According to r²SCAN, Lu<sub>2</sub>CrH<sub>6</sub> in Fm-3m has a field gradient Vzz (Lu) of 0.00 ×10²¹ V/m², a field gradient Vzz (Cr) of 0.00 ×10²¹ V/m², a field gradient Vzz (H) of 0.64 ×10²¹ V/m², a field gradient's asymmetry (H) of 0.00, a quadrupole coupling size (H) of 0.044 MHz and a highest NQR line (H) of 0.033 MHz.

According to r²SCAN, AuSnIrS<sub>3</sub> in Cmcm has a resistivity times mean free path along worst axis of 101 ×10⁻¹⁶ Ω m².

According to r²SCAN, NaTl<sub>2</sub>Cu<sub>2</sub>F<sub>6</sub> in C2/m has a volume of 16.0 Å³/atom.

According to r²SCAN, TiRh<sub>2</sub>Au in P4/mmm has an absorption of a small sphere in water (400 to 700 nm) of 6.9 μm²/μm³ and an absorption of a small sphere in water (700 to 1350 nm) of 2.3 μm²/μm³.

According to r²SCAN, SrPdPuO<sub>6</sub> in P-31c has a distance to the next valence band of its spin of 0.00 eV.

According to r2SCAN+rVV10, NaNp2Cl8 in P-1 has a net magnetic moment of 0.64 μB/atom.

At the r²SCAN level, Pt<sub>2</sub>AlO<sub>6</sub> in Pnnm shows a mean Bader charge (Pt) of 1.75 e, a mean Bader charge (Al) of 2.59 e and a mean Bader charge (O) of -1.02 e.

According to r²SCAN, Sr<sub>2</sub>Ni<sub>3</sub>RhAs<sub>4</sub> in P-4m2 has a mean Bader basin volume (Sr) of 16.9 Å³, a mean Bader basin volume (Ni) of 13.9 Å³, a mean Bader basin volume (Rh) of 19.1 Å³ and a mean Bader basin volume (As) of 20.3 Å³.

According to r²SCAN, Zr2Ni6Zn in C2/m has a width of hyperbolic range of 0.00 eV and a mean interband ε2 from 800 to 2500 nm of 57.

At the r²SCAN level, ScRuRhGa in Pmmm shows a colour CIELAB (L*) of 74, a colour CIELAB (a*) of 1, a colour CIELAB (b*) of 2 and a colour CIELAB (C*) of 2.

At the r2SCAN+U+rVV10 level, RbVCl<sub>3</sub> in P6<sub>3</sub>/mmc shows a bulk modulus of 23 GPa.

At the r²SCAN level, VPt<sub>12</sub>Ga<sub>3</sub> in P4/mmm shows a mean Bader charge (V) of 1.45 e, a mean Bader charge (Pt) of -0.37 e and a mean Bader charge (Ga) of 0.98 e.